r2SCAN+rVV10//rev-vdW-DF2 gives H2(ads) + Cl(ads) → HCl(ads) + H(ads) on Si-terminated NiSi2(111) (remark: not checked against measurements) an energy of reaction with all species adsorbed separately of 0.83 eV.

RPBE//rev-vdW-DF2 predicts that Ru(cyclo[C(CHCH3)CHCHCHCHCH])(chd) adsorbed on Ru(10-11) (chd: 1,3-cyclohexadiene) (remark: the same calculation in rev-vdW-DF2 missed its lab check) has a formation energy relative to Ru(s), CH4(g) and H2(g) of 15.32 eV.

r2SCAN+rVV10 predicts that the reaction Ge-H* + PCl3 → Ge-Cl* + PHCl2 on Si0.5Ge0.5(100)-(2×1), with one H on each dimer atom (1.22 nm² cell) (remark: this method missed its lab check on barriers; a lower path may exist; one random arrangement of the alloy) has an activation energy E_a referenced to the adsorbed state of 1.20 eV and a transition-state energy relative to the separated reactants of 0.87 eV.

DLPNO-CCSD(T)/CBS//B3LYP-D4 plus ωB97M-V/SMD solvation gives the splitting of the silicon model compound Si(OH)3-SiH2OH at the Si-Si bond by the HF2⁻ anion in water (3 further explicit waters, etchant at 1 mol/L, associative path) (remark: this method missed its lab check) a ΔG‡ at 25 °C (maximum rise in G from the reactants or any prior minimum) of 70.5 kJ mol⁻¹ and a log10 of the Eyring rate constant per bond (s⁻¹) at 25 °C and 1 M etchant of 0.4.